Simulation summary

H loss from SiH4* to give SiH3* and H* on the Si-terminated (10-12) facet of NbSi2 already carrying 9.1 Cl adatoms per nm² (slab cell with a surface area of 1.53 nm²) was studied in harmonic transition-state theory on optB88-vdW//rev-vdW-DF2 (remark: the same calculation in rev-vdW-DF2 missed its lab check on clean surfaces' barriers; the surface itself rearranges; an adsorbed state may be short-lived; the layer has a lower arrangement that the search missed; the layer rearranges into a higher form than its reference, and a lower one may exist; the search may have missed a lower arrangement of the layer; may include a further rebuilding of the surface; the barrier may be far too high, as the top wasn't joined to the reactant; no saddle, as the path falls straight to the products), where its log10 of the forward rate constant in s⁻¹ at 200 °C equals 3.2, its log10 of the forward rate constant in s⁻¹ at 300 °C equals 4.4 and its log10 of the forward rate constant in s⁻¹ at 400 °C equals 5.2.
Within harmonic transition-state theory on RPBE//rev-vdW-DF2, the reaction Rh(C2H4)2(acac)* → Rh(CH3C(O)CHC(CH2)O)(C2H4)2* + H* on Rh(111) precovered with 1.3 acac per nm² (1.57 nm² cell, acac: acetylacetonate) (remark: may be too fast, as any rise to the separated fragments isn't counted; the reactant is unbound in this method, so this means little) is found to have a log10 of the forward rate constant in s⁻¹ at 200 °C of 7.4, a log10 of the forward rate constant in s⁻¹ at 300 °C of 8.4 and a log10 of the forward rate constant in s⁻¹ at 400 °C of 9.0.
the reaction Ni(CH2CHCH2)(Cp)* → Ni(CH2CHCH)(Cp)* + H* on Al/Ni-terminated NiAl(110) precovered with 12.8 Al per nm² (slab cell with a surface area of 0.94 nm²) was studied in harmonic transition-state theory on rev-vdW-DF2 (remark: this method missed its lab check on clean surfaces' barriers; the surface itself rearranges; may be too fast, as any rise to the separated fragments isn't counted), where its log10 of the forward rate constant in s⁻¹ at 200 °C equals 4.1, its log10 of the forward rate constant in s⁻¹ at 300 °C equals 5.7, its log10 of the forward rate constant in s⁻¹ at 400 °C equals 6.7 and its log10 γ at 300 °C, γ = reaction probability per gas-surface collision equals 0.0.
Within harmonic transition-state theory on r2SCAN+rVV10//rev-vdW-DF2, MoO2Br2* → MoOBr2* + O* on Mo(110) precovered with 10.7 NH/nm² (slab cell with a surface area of 1.12 nm²) (remark: the same calculation in rev-vdW-DF2 missed its lab check on clean surfaces' barriers; the layer rearranges into a higher form than its reference, and a lower one may exist; the barrier may be far too high, as the path may not begin at the reactant's lowest pose; may be too fast, as any rise to the separated fragments isn't counted) is found to have a log10 of the forward rate constant in s⁻¹ at 200 °C of 0.4, a log10 of the forward rate constant in s⁻¹ at 300 °C of 2.5 and a log10 of the forward rate constant in s⁻¹ at 400 °C of 4.0.